Compound & Method & Remark & dTS(Ru-O), breaking bond [angstrom] & ν_imag of the transition state (magnitude, slab frozen) [cm-1] & q_Bader(ads) at the TS [e] & ΔZPE‡ (forward) [eV] \\
\hline
splitting of RuO(OH)* into co-products RuO* and OH* on the (101̄5) face of ruthenium & rev-vdW-DF2 & the barrier may be too low, as DFT didn't follow the whole path & 2.61 & 173 & -1.00 & -0.02 \\